Calculated properties

With r2SCAN+rVV10, we obtain for the band of the bend of SeH bonded to Si (one mode per cell) at the reacting site after the step H2Se(g) → SeH* + H* (at the two atoms of one dimer (bare Si and bare Si)) on (001) face of silicon (2×1 structure, rest of the surface covered with Cl) (slab model with a cell area of 2.4 nm²) (remark: not checked against measurements; this method's intensities are noisy on Si and Ge, and weak ones by twofold or more; the product may have lower forms) an integrated IR absorption intensity per cell, polarised along the surface normal of 0.0 km/mol.
With r²SCAN, we obtain for interstitial Mo in monoclinic HfO2 (P21/c) (net spin 1 μB at charge +5 and 2 μB at charge +4) (remark: the spin is unsure; an unsure charge correction; the host also self-traps holes; such barriers missed their lab check, and real ones can be far lower) a ΔEb for hole capture, q = +4 (classical, from potential energy curves along the configuration coordinate) of 0.01 eV and a hole capture barrier from Marcus theory (initial charge state +4) of 0.01 eV.
With HSE06 (relaxed in HSE06), we obtain for H interstitial in amorphous In-Ga-Zn-O (In:Ga:Zn = 2:2:1) (remark: a learned potential made the glass; the activation energy is too high, to judge by measurements) a σEm,LR over samples, from the deepest site, q = +1 of 0.12 eV.
With ωB97X-D3(BJ), we obtain for gaseous BHF2⁺ (doublet, much stretched, cation of: difluoroborane) (remark: DFT may falsely share the charge between the ion's pieces) a d(B–H) of 1.616 Å and a B-F distance (min.) of 1.255 Å.